Simulation summary

| Compound | Space group | Case | Theory | Remark | Result |
|---|---|---|---|---|---|
| Al4Se3Si4Te | Pm, no. 6 | - | HSE | doubtful: it includes the strain energy of another functional's geometry | ΔH_mix relative to AlSiTe (R-3m) and AlSiSe (R-3m) 4.165 meV atom⁻¹ |
| zircon-type CrGdO4 (1 1 0) | - | film thickness 5.1 Å | r²SCAN | - | conduction band minimum below the vacuum level 5.03 eV |
| Hf5S5Se3Te2 | Cm, no. 8 | - | rVV10 | - | formation energy -1.37 eV atom⁻¹ |
| BrO4Rb | Pnma, no. 62 | V(Br)^{0}, supercell size: 48 atoms | MS0 | doubtful | calculated widest gap in the density of states around EF 1.661 eV |
| cubic BaO3Sn | Pm-3m, no. 221 | Ru(Sn), substitution level 1/8 | mBEEF | doubtful: it includes the strain energy of another functional's geometry | substitutional energy 2.89 eV |
| TiCuAl6 | P4/mmm | neutral B interstitial, 32-atom cell | GGA-PBEsol | - | near-Fermi-level density of states (DOS, window half-width ≈ 0.4 eV) 0.491 states/eV per atom |
| MoPd6Zn | P4/mmm | neutral Mo vacancy, 32-atom cell | r²SCAN | - | average nearest-neighbor outward relaxation at the defect site 0.019 angstrom; greatest distance moved by any host atom 0.056 angstrom |
| Co2Pt2Ni3 | C2/m | (100) surface, 12.0 Å film | GGA-PBEsol | - | work function 4.79 eV |